Simulation summary

Compound; Symmetry; Theory; Result
CaIrO₄; Pc, No. 7; DFT (r2SCAN); "electron density of states mass 2.0 m_e; effective density of conduction states at 300 K 6.9e+19 per cm³; distance to the next conduction band of its spin 0.39 eV; hole mass 6.3 m_e; hole density of states mass 7.3 m_e; effective density of valence states at 300 K 5e+20 per cm³"
MnNi₅S; P4/mmm, No. 123; DFT (r2SCAN); "plasma frequency 2.28 eV; rms Fermi velocity 2.45 ×10⁵ m/s; resistivity times mean free path 26.1 ×10⁻¹⁶ Ω m²; lowest plasma frequency 2.17 eV; highest plasma frequency 2.33 eV; resistivity times mean free path along best axis 23.3 ×10⁻¹⁶ Ω m²"